Crystal & Space group & System & Method & Result \\
\hline
ZnSiSb2 & I-42d & - & perturbation theory (r²SCAN) & clamped-ion permittivity ε$_{∞}$ used for AMSET transport calculations 14.2 \\
Hf$_{2}$N$_{2}$S & Immm & - & perturbation theory (r²SCAN) & clamped-ion permittivity ε$_{∞}$ used for AMSET transport calculations 7.1 \\
pyrite-type CdS2 & Pa-3 & temperature: 900, bands: hse06, carriers: electrons, doping: 19 & perturbation theory (r²SCAN) & clamped-ion permittivity ε$_{∞}$ used for AMSET transport calculations 6.6 \\
CaCd$_{2}$Te$_{3}$ & Cc & - & perturbation theory (r²SCAN) & clamped-ion permittivity ε$_{∞}$ used for AMSET transport calculations 5.9 \\
AgCd$_{2}$GaTe$_{4}$ & I$\bar{4}$2m & temperature: 900, bands: hse06, carriers: holes, doping: 19 & perturbation theory (r²SCAN) & clamped-ion permittivity ε$_{∞}$ used for AMSET transport calculations 8.5 \\
Sc$_{2}$TeSe$_{2}$ & Immm & - & perturbation theory (r²SCAN) & clamped-ion permittivity ε$_{∞}$ used for AMSET transport calculations 9.8 \\
Na$_{3}$SbO$_{4}$ & P2/c & - & perturbation theory (r²SCAN) & clamped-ion permittivity ε$_{∞}$ used for AMSET transport calculations 3.0 \\
InGeSe$_{3}$ & P$\bar{3}$1m & - & perturbation theory (r²SCAN) & clamped-ion permittivity ε$_{∞}$ used for AMSET transport calculations 8.2 \\
Mg2SnSiP4 & I-4 & temperature: 900, carriers: electrons, doping: 19 & DFT (r2SCAN) & clamped-ion permittivity ε$_{∞}$ used for AMSET transport calculations 8.0; static permittivity entered in the AMSET transport calculation 10.5; ħω_po 47 meV; AMSET input longitudinal modulus 116 GPa \\
ZnSnSbP & Cc & - & perturbation theory (r²SCAN) & clamped-ion permittivity ε$_{∞}$ used for AMSET transport calculations 14.0 \\
sulvanite Cu$_{3}$NbSe$_{4}$ & - & - & perturbation theory (r²SCAN) & clamped-ion permittivity ε$_{∞}$ used for AMSET transport calculations 7.2 \\
xenotime-type LuAsO$_{4}$ & - & - & perturbation theory (r²SCAN) & clamped-ion permittivity ε$_{∞}$ used for AMSET transport calculations 3.4 \\
SnSb$_{2}$Te$_{4}$ & R$\bar{3}$m & - & perturbation theory (r²SCAN) & clamped-ion permittivity ε$_{∞}$ used for AMSET transport calculations 41.1 \\
BaYCuTe$_{3}$ & Cmcm & - & perturbation theory (r²SCAN) & clamped-ion permittivity ε$_{∞}$ used for AMSET transport calculations 8.1 \\
AgZn$_{2}$AlSe$_{4}$ & I$\bar{4}$2m & - & perturbation theory (r²SCAN) & clamped-ion permittivity ε$_{∞}$ used for AMSET transport calculations 6.3 \\
Al$_{2}$S$_{3}$ & R$\bar{3}$c & - & perturbation theory (r²SCAN) & clamped-ion permittivity ε$_{∞}$ used for AMSET transport calculations 6.4 \\
ordered Mg$_{0.75}$Zn$_{0.25}$Te & I$\bar{4}$2m & temperature: 900, bands: hse06, carriers: holes, doping: 19 & perturbation theory (r²SCAN) & clamped-ion permittivity ε$_{∞}$ used for AMSET transport calculations 5.5 \\
BiGa2S4 & P4/nnc & - & perturbation theory (r²SCAN) & clamped-ion permittivity ε$_{∞}$ used for AMSET transport calculations 6.6 \\
chalcopyrite AgAlSe$_{2}$ & - & - & perturbation theory (r²SCAN) & clamped-ion permittivity ε$_{∞}$ used for AMSET transport calculations 6.1 \\
ZB InP & - & temperature: 600, bands: hse06, carriers: holes, doping: 19 & perturbation theory (r²SCAN) & clamped-ion permittivity ε$_{∞}$ used for AMSET transport calculations 9.7 \\
Ga$_{8}$O$_{5}$(BO$_{4}$)(BO$_{3}$)$_{3}$ & Cm & - & perturbation theory (r²SCAN) & clamped-ion permittivity ε$_{∞}$ used for AMSET transport calculations 3.0 \\
Mg$_{2}$VN$_{3}$ & Cmc2$_{1}$ & - & perturbation theory (r²SCAN) & clamped-ion permittivity ε$_{∞}$ used for AMSET transport calculations 5.7 \\
ordered Mg$_{0.2}$Cd$_{0.8}$Se & I$\bar{4}$ & - & perturbation theory (r²SCAN) & clamped-ion permittivity ε$_{∞}$ used for AMSET transport calculations 5.9 \\
Tl$_{2}$P$_{2}$S$_{6}$ & Immm & - & perturbation theory (r²SCAN) & clamped-ion permittivity ε$_{∞}$ used for AMSET transport calculations 5.8 \\